Computed values

Within r²SCAN, Nb3MoS8 (Pm) is found to have a r2SCAN superconducting gap anisotropy on the Fermi surface of 138 %, a ξ_clean (r²SCAN) of 7 nm, a clean-limit London penetration depth (r2SCAN) of 153 nm, a λ⟨ω²⟩ (r2SCAN) of 514 meV² and an Allen-Dynes logarithmic average frequency ωln calculated with the r2SCAN functional of 13.2 meV.